## aqueous cleavage of the Ge-Ge bond of GeH2-Ge on an edge of a ten-atom cage cut from germanium and capped with H, as on a (100) face (a cluster model of germanium) by water, alternative direct route with no adduct rather than the lowest route found, in neat water with 3 additional explicit waters
ωB97M-V/C-PCM//B3LYP-D4 results
remark: this method missed its lab check; rough, as a constrained structure stands in for a saddle; ωB97M-V's barriers for Ge and SiGe are far above those from measured etch rates
Gibbs energy barrier at 25 °C (largest rise from the reactants or any minimum reached first): 175.0 kJ/mol

## the aqueous cleavage of the Si-N bond of Si(CH2SiH3)(OH)2-NHSiH3 (a cluster model of SiCN) by HF with HCl, 3 further explicit waters, etchant at 1 mol/L, its parts already together, associative path
ωB97M-V/SMD//B3LYP-D4 results
remark: this method missed its lab check; ωB97M-V's Si-N barriers are far below those from measured etch rates
Gibbs energy barrier at 25 °C (largest rise from the reactants or any minimum reached first): 22.6 kJ/mol
log10 of the Eyring rate per bond in s⁻¹ (25 °C, 1 mol/L of preassociated etchant): 8.8

## H3O⁺-driven hydrolytic Si–O bond breaking in aqueous solution for Si(CH2OH)(OH)2–OSiH3, a cluster model of a low-k film or silane monolayer, 3 extra explicit H2O, [etchant] = 1 M, associative pathway
PBE0-D3(BJ)/SMD//B3LYP-D4 results
remark: this method missed its lab check; probably too high, as the hydronium must stay beside the bond
Gibbs energy barrier at 25 °C (largest rise from the reactants or any minimum reached first): 81.2 kJ/mol
log10 of the Eyring rate per bond in s⁻¹ (25 °C, 1 mol/L of etchant): -1.4

## aqueous Ga-N scission with the HF/H3O⁺ pair as the etchant (Ga(OH)2(H2O)-NHGa(OH)2(H2O) cluster for GaN), route starting with metal binding of the new group, in 1 M pre-associated etchant with 3 extra explicit solvent waters
r²SCAN-D4/SMD//B3LYP-D4 results
remark: this method missed its lab check; rough, as its top isn't a saddle; the metal has fewer neighbors than in many solids, so may react far more easily than its film; the metal may hold too few waters; ωB97M-V's barriers on metals are below measured ones; forms with a further bridge, which can be much lower, were left out
Gibbs energy barrier at 25 °C (largest rise from the reactants or any minimum reached first): 69.5 kJ/mol
log10 of the Eyring rate per bond in s⁻¹ (25 °C, 1 mol/L of preassociated etchant): 0.6

## the aqueous cleavage of the Si-Si bond of SiHF2-SiH3 (a cluster model of silicon) by NH2O⁻, 3 further explicit waters, etchant at 1 mol/L, associative path
ωB97M-V/SMD//B3LYP-D4 results
remark: this method missed its lab check
Gibbs energy barrier at 25 °C (largest rise from the reactants or any minimum reached first): 48.8 kJ/mol
log10 of the Eyring rate per bond in s⁻¹ (25 °C, 1 mol/L of etchant): 4.2

## H3PO4-mediated Si–O bond scission in the SiO2 model cluster Si(OH)3-OSiH3 in water, 4 additional explicit waters, etchant concentration 1 mol/L, associative mechanism, alternative to the lowest-energy path located
r²SCAN-D4/SMD//B3LYP-D4 results
remark: this method missed its lab check
Gibbs energy barrier at 25 °C (largest rise from the reactants or any minimum reached first): 72.6 kJ/mol

## the aqueous cleavage of the Si-Si bond of SiH(NH2)2-SiH3 (a cluster model of silicon-rich nitride) by water, 3 further explicit waters, in pure water, associative path
DLPNO-CCSD(T)/CBS//B3LYP-D4 plus ωB97M-V/SMD solvation results
remark: this method missed its lab check
Gibbs energy barrier at 25 °C (largest rise from the reactants or any minimum reached first): 85.3 kJ/mol
log10 of the Eyring rate per bond in s⁻¹ (25 °C, in pure water): -2.1

## Si-N bond scission by aqueous H3PO4 in SiF3-N(SiH3)2 (a model cluster for Si3N4), 4 extra explicit H2O, [etchant] = 1 M, associative pathway
PBE0-D3(BJ)/SMD//B3LYP-D4 results
remark: this method missed its lab check; ωB97M-V's Si-N barriers are far below those from measured etch rates
Gibbs energy barrier at 25 °C (largest rise from the reactants or any minimum reached first): 30.8 kJ/mol
log10 of the Eyring rate per bond in s⁻¹ (25 °C, 1 mol/L of etchant): 7.4

## H3O⁺-assisted hydrolysis of InF2(H2O)–NHIn(OH)2(H2O) (a cluster mimicking InN) at the In–N bond in water, explicit solvation by 3 extra waters, 1 molar etchant, hydrolytic mechanism
ωB97M-V/C-PCM//B3LYP-D4 results
remark: this method missed its lab check; the metal has fewer neighbors than in many solids, so may react far more easily than its film; the metal may hold too few waters; ωB97M-V's barriers on metals are below measured ones; forms with a further bridge, which can be much lower, were left out
Gibbs energy barrier at 25 °C (largest rise from the reactants or any minimum reached first): 70.1 kJ/mol
log10 of the Eyring rate per bond in s⁻¹ (25 °C, 1 mol/L of etchant): 0.5

## aqueous-phase Si–P bond scission in the cluster model Si(OH)3–PH2 of P-doped Si, etchant OH⁻, 3 extra explicit H2O, [etchant] = 1 M, associative pathway
DLPNO-CCSD(T)/CBS//B3LYP-D4 plus ωB97M-V/SMD solvation results
remark: this method missed its lab check
Gibbs energy barrier at 25 °C (largest rise from the reactants or any minimum reached first): 57.3 kJ/mol
log10 of the Eyring rate per bond in s⁻¹ (25 °C, 1 mol/L of etchant): 2.8

## aqueous-phase reaction of OH⁻ with Si(OH)3-SiF3 (Si cluster model) that breaks the Si-Si bond, 3 additional explicit waters, etchant concentration 1 mol/L, associative mechanism, alternative to the lowest-energy path located
ωB97M-V/SMD//B3LYP-D4 results
remark: this method missed its lab check
Gibbs energy barrier at 25 °C (largest rise from the reactants or any minimum reached first): 74.7 kJ/mol

## HF-mediated Ge–O bond scission in the GeO model cluster Ge(OH)-OGeOH in water, 3 additional explicit waters, etchant concentration 1 mol/L, associative mechanism, alternative to the lowest-energy path located
r²SCAN-D4/SMD//B3LYP-D4 results
remark: this method missed its lab check; rough, as a constrained structure stands in for a saddle
Gibbs energy barrier at 25 °C (largest rise from the reactants or any minimum reached first): 26.8 kJ/mol

## Si–Ge oxidation by H2O2(aq) in SiGe modeled as the SiH2(GeH3)-GeH3 cluster, concerted (one-step) oxidation with 1 M etchant and no further explicit water molecules
PBE0-D3(BJ)/SMD//B3LYP-D4 results
remark: this method missed its lab check; another saddle is lower in this method; ωB97M-V's barriers for Ge and SiGe are far above those from measured etch rates
Gibbs energy barrier at 25 °C (largest rise from the reactants or any minimum reached first): 168.2 kJ/mol
log10 of the Eyring rate per bond in s⁻¹ (25 °C, 1 mol/L of etchant): -16.7

## cleavage of the Ga–N bond by aqueous OH⁻ in the GaF2(H2O)-NHGa(OH)2(H2O) cluster model of GaN, explicit solvation by 3 extra waters, 1 molar etchant, hydrolytic mechanism
PBE0-D3(BJ)/SMD//B3LYP-D4 results
remark: this method missed its lab check; the metal has fewer neighbors than in many solids, so may react far more easily than its film; the metal may hold too few waters; ωB97M-V's barriers on metals are below measured ones; forms with a further bridge, which can be much lower, were left out
Gibbs energy barrier at 25 °C (largest rise from the reactants or any minimum reached first): 49.7 kJ/mol
log10 of the Eyring rate per bond in s⁻¹ (25 °C, 1 mol/L of etchant): 4.1

## wet chemical oxidation of the Ge-Si bond in SiGe (cluster model GeH(SiH3)(OH)-SiH3) by HO2⁻ in water, microsolvated by 3 additional H2O, c(etchant) = 1 mol/L, oxidation in multiple steps
ωB97M-V/SMD//B3LYP-D4 results
remark: this method missed its lab check; ωB97M-V's barriers for Ge and SiGe are far above those from measured etch rates
Gibbs energy barrier at 25 °C (largest rise from the reactants or any minimum reached first, even off the path): 37.5 kJ/mol
log10 of the Eyring rate per bond in s⁻¹ (25 °C, 1 mol/L of etchant): 6.2

## wet-etch step in which aqueous F⁻ together with NH4⁺ breaks the Si-N bond of Si(CH3)2(NH2)-NHSiH3 (cluster model for SiCN), 3 more waters included explicitly, 1 mol dm⁻³ etchant with its components already associated, proceeds associatively, not by the lowest path found
r²SCAN-D4/SMD//B3LYP-D4 results
remark: this method missed its lab check; ωB97M-V's Si-N barriers are far below those from measured etch rates
Gibbs energy barrier at 25 °C (largest rise from the reactants or any minimum reached first): 76.4 kJ/mol